Simulation summary

Q: What does r²SCAN+rVV10 give for the etch step (*N)2(*NH)Si(NH2) + H2O(g) → (*N)(*NH)Si(NH2)(OH) + *NH (H2O breaking the Si-N back bond (to *N)) on β-Si3N4(0001) with 6.0 NH2 and 6.0 NH per nm² (1.50 nm² cell)?
A: The ZPE contribution to the adsorption energy of the unreacted adsorbed state is 0.1 eV and the zero-point vibrational energy correction to the reaction energy, separated reactants to product is 0.14 eV.

Q: What does r²SCAN give for a Zn atom (bonded to 4 O; 3.33 Å from the defect) at an O vacancy (charge 0; the missing O was bonded to 1 In, 1 Ga and 1 Zn; nearest metals In at 1.1 Å, Zn at 1.8 Å, Ga at 2.9 Å, Zn at 3.1 Å and Zn at 3.3 Å) in amorphous oxide with a metal composition of In:Ga:Zn = 1:1:4 (remark: such values missed their lab check; a learned potential made the glass)?
A: The ⁶⁷Zn NQCC (C_Q) is -14.2 MHz and the electric field gradient asymmetry parameter is 0.60.

Q: What does optB88-vdW//r²SCAN+rVV10 give for the reaction MoCl5 → MoCl4* + Cl* at a full inhibitor layer of benzenethiol (bound by PhSH → C6H5S* + ½ H2; 2.8 per nm²), less one molecule per cell, on clean TiN(100) surface (1.78 nm² of surface per supercell) (remark: not checked against measurements; an unconfirmed saddle; the inhibitors move aside, over an unknown barrier)?
A: The apparent barrier (transition state vs. separated reactants) is -3.93 eV, the energy barrier with respect to the adsorbed state is 1.05 eV and the change in transition-state energy due to the inhibitor (inhibited − uninhibited, most favorable site on each) is 1.14 eV.

Q: What does r²SCAN give for substitutional Ag on the Hf site (Ag_{Hf}) in monoclinic hafnium oxide [P21/c, no. 14] (total spin moment of 0 μB in the +1 charge state and 1 μB in the 0 charge state) (remark: one charge is never the lowest (negative U); the host also self-traps holes; such energies were too low in their lab check)?
A: The vertical excitation energy from the VBM to the defect level, initial charge state +1 is 2.33 eV.

Task: estimate the rev-vdW-DF2//r²SCAN+rVV10 result for the removal of one surface atom as PtCl2(g) on initially clean Pt(110) after adsorption of 6.9 Cl atoms per nm² (periodic surface cell, 0.87 nm² in area) (remark: not checked against measurements; an upper bound).
Answer: ΔE_rem (minimum over sites found, any ligands supplied by the surface) 3.82 eV

Task: estimate the r²SCAN+rVV10 result for the reaction Al-O + H2S → Al-SH + H-O of one molecule with one Al-O bond in Al2O3 (amorphous) (product, from one representative scissile bond (1.77 Å) with the attacked Al centre bound to 5 O and the leaving-group O bound to 3 Al at 127° and 130° to the scissile bond) (remark: a learned potential made the glass; other bonds change too; the molecule falls apart with no barrier; the attacked bond doesn't fully break).
Answer: Bader charge on Al at the site of attack 2.50 e, net atomic charge of the leaving O from Bader analysis -1.49 e, AIM charge on the sulfur atom from the reactant molecule -0.83 e and Bader effective charge of the H atom that undergoes transfer 0.64 e

Q: What does PBEsol ΔSCF on HSE06 geometries give for a Hf atom (bonded to 7 O at 2.05 to 2.27 Å; 2.7 Å from the defect's centre; 4.0 Å into the orthorhombic Hf0.5Zr0.5O2 from the interface) at interstitial H (charge +1; 4.0 Å into the orthorhombic Hf0.5Zr0.5O2 from the interface) in a stack of layer of (100)-oriented o-Hf0.5Zr0.5O2 with an amorphous SiO2 underlayer (remark: atoms' shifts narrowly missed their lab check; one small model of the interface; the alloy is an ordered stand-in; the frozen core made Hf's shifts 21% too large in test molecules)?
A: The core-level Hf 4f binding-energy shift (relative to the mean line inside the orthorhombic Hf0.5Zr0.5O2 without the defect) is 0.17 eV, the initial-state part of the Hf 4f shift (relative to the mean line inside the orthorhombic Hf0.5Zr0.5O2 without the defect) is 0.16 eV and the final-state (screening) component of the Hf 4f binding-energy shift with respect to the mean peak position inside the orthorhombic Hf0.5Zr0.5O2 without the defect is 0.01 eV.

Q: What does r²SCAN give for interstitial B at the coincidence interface of Al-terminated θ-CuAl2(001) with TiN(001) (0.72 nm² of interface per solute atom, surface cell ratio 1:4, relative rotation 0°, residual TiN strain 0.3% / 0.3%) (remark: not checked against measurements; an idealized interface, with no sites tried inside the TiN)?
A: The free-surface segregation energy from an interstitial site in bulk CuAl2 (negative if bound), solute on the TiN fracture surface is 0.47 eV.

Q: What does r²SCAN+rVV10 with PBEsol's Born charges and ε∞ give for a periodic (111) heterostructure of alternating SrTiO3 and BaTiO3 perovskite layers (alternating 1 and 1 cation layers, zero-stress cell, space group R3m, pseudocubic axes a ≤ b ≤ c, single domain, 0 K, constant strain) (remark: this method missed its lab check; functionals disagree over twofold along one direction; the cell is polar, so this may be a frozen ferroelectric's response; omits the quantum motion that keeps real SrTiO3 non-polar)?
A: The orientationally averaged static dielectric constant is 108, the static permittivity ε_⊥ perpendicular to the layers is 60.6, the static dielectric tensor component ε_aa is 108, the static permittivity in the b direction is 108 and the static ε_r along c is 108.

Task: estimate the RPBE//rev-vdW-DF2 result for Ti5O9 [P-1] (remark: open d shells are described poorly without a U; only collinear orders in a small cell were searched).
Answer: total magnetization per formula unit 1.01 Bohr magnetons and largest local moment 0.32 Bohr magnetons

Task: estimate the DFT-LDA result for wurtzite Al0.75Sc0.25N with Y on 16.7% of the cation sites (stress-free, one quasi-random Al28Sc12Y8N48 cell, single domain) (remark: not checked against measurements).
Answer: e33 2.86 C/m², e31 -0.83 C/m², e15 -0.32 C/m² and substrate-clamped piezoelectric coefficient (e31,f) -3.00 C/m²

Q: What does RPBE-D3//r²SCAN+rVV10 give for H2S/α-cristobalite SiO2(101) with 4.9 NH2 nm⁻² (intact molecule, surface coverage 0.61 nm^-2) (remark: not checked against measurements; the surface is metastable, as it has a lower form)?
A: The E_ads (negative for stable adsorption) is -0.46 eV.

Q: What does HSE give for a Ga atom (bonded to 2 O at 1.82 to 1.88 Å and 2 As at 2.39 to 2.42 Å; 0.8 Å into the GaAs from the interface) in a stack of HfO2 on the Ga-terminated (001) face of GaAs (remark: one small model of the interface)?
A: The IAO partial charge on Ga in the ground state is 0.62 e.

Task: estimate the r²SCAN result for Al [Fm-3m] (under a constant hydrostatic pressure of 8 GPa, in shear on (111) along [11-2], other stresses relaxed, stress and strain counted from the hydrostatic state) (remark: past the first instability in r2SCAN).
Answer: Cauchy shear stress at 17.5% shear strain 5.22 GPa, Cauchy shear stress at 21% shear strain 5.12 GPa and Cauchy shear stress at 24.5% shear strain 4.44 GPa

Q: What does r²SCAN+rVV10 give for the reaction O-H* + SnBr4 → O-SnBr3* + HBr (first ligand exchange) on wurtzite ZnO(0001) with a bridging hydroxyl coverage of 5.6 OH/nm² (slab model with a 1.08 nm² lateral cell) (remark: the polar slab has an unscreened field)?
A: The change in the pre-reaction adsorption energy on including ZPE is 0.05 eV and the difference in zero-point energy between the separated products and the separated reactants (products minus reactants) is -0.13 eV.

Task: estimate the PBE0-D3(BJ)//ωB97X-D3(BJ) result for the gas-phase ion-pair formation e⁻ + SiCl(NCO) → SiCl⁺ + NCO⁻ + e⁻ (remark: not checked against measurements).
Answer: thermochemical threshold at 0 K 8.70 eV

Q: What does ωB97M-V//ωB97X-D3(BJ) give for the gas-phase dissociative ionization e⁻ + ZnMe(NSi2H6) → Zn(NSi2H6) + CH3⁺ + 2 e⁻ (remark: not checked against measurements)?
A: The thermochemical threshold at 0 K is 13.02 eV.

Q: What does r²SCAN give for interstitial Li in BN [F-43m] (charge +1)?
A: The Li–N interatomic distance (4 closest N neighbours) is 1.62 Å, the stretching force constant between lithium and each of its 4 nearest nitrogen atoms is 15.1 eV/Å², the Li–B interatomic distance (6 closest B neighbours) is 1.90 Å and the stretching force constant between lithium and each of its 6 nearest boron atoms is 6.9 eV/Å².

Task: estimate the PBEsol on r²SCAN+rVV10 geometries result for Sr_Hf–V_O pair at the 180° (010) DW in polar o-phase HfO2 (Pca2_1) (no sign change of the tetragonal X_2⁻ mode, polar layers in register, net charge 0, defect at fractional positions (0, 0, 0) and (0.25, -0.25, -0.25) of the nonpolar parent, O site with CN = 3, wall area 53 Å² per defect, wall migration by the shift-inside path (O stays in its cation tetrahedron)) (remark: not checked against measurements).
Answer: intrinsic domain-wall motion barrier (no defect) for the same wall area 0.234 eV

Task: estimate the rev-vdW-DF2 result for the dissociation of adsorbed AlH2F into adsorbed AlH2 and F on the Al/Rh-terminated RhAl(110) surface (remark: this method puts whole depositions too far uphill).
Answer: reaction energy relative to isolated adsorbed species, without coadsorbate interactions 1.20 eV

Task: estimate the PBEsol (partly with r²SCAN force constants) + T-matrix and Boltzmann transport result for a vacant In lattice site in indium gallium zinc oxide (ZnInGaO4) [R3m, no. 160] (ordered cell, q = -3, no phonon-electron scattering, isotropic average) (remark: the same calculation in r2SCAN missed its lab check on dopants that give free carriers; the defect's scattering is probably a little low; the real, disordered material conducts heat much less well; a lower structure may have been missed; this charge state may not be the stable one).
Answer: defect concentration n_d that lowers κ_L by 10% at 300 K 1.7e+19 cm^-3 and defect concentration n_d that lowers κ_L by 50% at 300 K 2.6e+20 cm^-3

Task: estimate the PBEsol ΔSCF on r²SCAN+rVV10 geometries result for a Nb atom (bonded to 5 Cl) of gaseous niobium pentachloride (NbCl5) (molecule in isolation) (remark: its lab check passed, but lacked some of these elements; its calibration, in a metal, may not carry over; less sure for a transition metal in a compound).
Answer: Nb 3d5/2 photoelectron peak position on a vacuum-referenced binding-energy scale calibrated with one experimental line 214.13 eV

Task: estimate the RPBE//r²SCAN+rVV10 result for the reaction SiMe2(nOct)(NMe2) → C12H28NSi* + H* (by C-H scission; SiMe2(nOct)(NMe2) = (dimethylamino)dimethyl(octyl)silane) on bare W(110) (1.48 nm² cell) (remark: r2SCAN+rVV10 missed its lab check on barriers; crowded by its periodic images).
Answer: energy barrier with respect to the adsorbed state 0.53 eV and apparent barrier (transition state vs. separated reactants) 1.47 eV

Task: estimate the G0W0@r²SCAN + r²SCAN+rVV10 relaxation energies result for interstitial Ti (Ti_{i}) in α-arsenic triselenide (remark: a lower state may be missing; less sure for a partly filled d or f shell; a charge may not be stable; an unsure finite-size correction; not converged with the cell's size; not checked against measurements).
Answer: transition level ε(+4/+3) measured from the VBM 0.11 eV

Task: estimate the HSE06 (partly with r²SCAN force constants) + T-matrix result for interstitial B (B_{i}) in carbon (C) [Fd-3m, no. 227] (charge state -1) (remark: not checked against measurements; from a small supercell, whose images affect the defect strongly).
Answer: resonance frequency for phonon scattering 12 THz

Q: What does HSE06 on r²SCAN geometries give for a Ga atom (bonded to 5 O at 1.85 to 1.98 Å) in amorphous oxide with a metal composition of In:Ga:Zn = 1:2:1 (quenched structure 3, no defects) (remark: such values missed their lab check; a learned potential made the glass; the sign means little, as η is near 1)?
A: The C_Q(⁷¹Ga) is 12.9 MHz.

Task: estimate the r²SCAN+rVV10 result for the reaction O-H* + ZrCp(NMe2)3 → O-Zr(NMe2)3* + CpH (first ligand exchange) on hydroxylated m-ZrO2(-111) with 4.5 bridging OH groups per nm² (slab model with a 1.33 nm² lateral cell).
Answer: difference in zero-point energy between the separated products and the separated reactants (products minus reactants) -0.07 eV

Task: estimate the GGA-PBEsol result for the band of the N-C stretch of CH3 bonded to N (mixed with the C-C stretch of CH3 bonded to C; 2 modes per cell) at the reacting site after the step Si-H* + Hf(NEtMe)4 → Si-Hf(NEtMe)3* + HNEtMe on H–Si(100)(2×1) with one Si–H bond per dimer atom (computational cell 1.2 nm² in area) (remark: the product may have lower forms).
Answer: mean internuclear distance r of the bonds taking part in the stretch 1.451 Å

Task: estimate the transition-state theory on r²SCAN+rVV10 result for (2,4-dimethylpentadienyl)(ethylcyclopentadienyl)ruthenium adsorbed on a full inhibitor layer of (dimethylamino)trimethylsilane (bound by SiMe3(NMe2) → SiC5H14N* + ½ H2; 1.9 per nm²) on clean (0001) surface of ruthenium (1.57 nm² of surface per supercell) (remark: not checked against measurements; with estimated vibrations).
Answer: lg(k_des/s⁻¹), molecular desorption, T = 150 °C 11.9

Q: What does ωB97M-V/SMD//B3LYP-D4 give for the second intermediate in the aqueous cleavage of the Si-Si bond of SiH(OH)-Si on an edge of a ten-atom cage cut from silicon and capped with H, as on a (100) face (a cluster model of silicon) by F⁻ (3 further explicit waters, etchant at 1 mol/L, associative path; at this point: with the bond broken and a new group on the center)?
A: The charge of the central Si in Knizia's intrinsic atomic orbital scheme is 1.29 e, the IAO charge on the leaving Si is -0.38 e and the new-bond Si–F Wiberg index is 0.60.

Q: What does r²SCAN+rVV10//rev-vdW-DF2 give for the reaction SiH3N(CH3)2* → SiH2N(CH3)2* + H* on Si-terminated TiSi(210) (axes b < c < a) (remark: not checked against measurements)?
A: The reaction energy relative to isolated adsorbed species, without coadsorbate interactions is -0.27 eV.

Q: What does LDA on PBEsol geometries give for randomly distributed substitutional Au on Al sites in AuAl [P21/m, no. 11] (concentration 12% on the aluminum sublattice, 6.0 per 100 sites overall) (remark: the perfect host distorts too; a cell changed shape, which a film might not allow)?
A: The DOS at E_F is 0.22 states/(eV atom).